DFT results

Calculations on monoclinic C8H10N2O3 in Cc with r²SCAN+rVV10 yield a B_0 of 12 GPa.